bare hexagonal La2O3(0001), Hf atom (bonded to 3 N and 5 C, and to O of the surface) of intact adsorbed HfCp(NMe2)3, coverage 0.83 per nm² | r2SCAN+rVV10 | shortest bond length Hf-N 2.17 Å | longest bond length Hf-N 2.18 Å | shortest bond length Hf-C 2.63 Å | longest bond length Hf-C 2.67 Å | bond length Hf-O (to the surface) 2.06 Å | height above the adsorbate-free surface's top heavy atom 2.5 Å
Si$_{0.5}$Ge$_{0.5}$(100) with Si–OH and Ge–H on every dimer, alternating sides along the dimer row, Hf atom (bonded to 4 N, and to O of the surface) of intact adsorbed Hf(NMe2)4, coverage 0.82 × 10¹⁴ cm⁻² | r2SCAN+rVV10 (remark: one random arrangement of the alloy; at best metastable, as a reacted form is lower) | shortest bond length Hf-N 2.02 Å | longest bond length Hf-N 2.30 Å | bond length Hf-O (to the surface) 2.19 Å | height above the adsorbate-free surface's top heavy atom 2.1 Å